Calculated properties

When a wurtzite-phase Zn0.67Mg0.33O (0001) layer between two grounded B-terminated TiB2 (0001) contacts (8 cation planes thick, ordered alloy with zigzag chains of the rarer cation, AlB2-type TiB2 strained to fit the film, abrupt single-domain model) is calculated with r2SCAN+rVV10 (remark: not checked against measurements), the average out-of-plane polar cation–anion displacement in the bulk is 0.61 Å.